DFT results

[PBEsol] HfPdSiP (P4/nmm, No. 129): theoretical E_gap = 0.00 eV
[r2SCAN] TaCrMo2P4 (Pmm2, No. 25): theoretical E_gap = 0.00 eV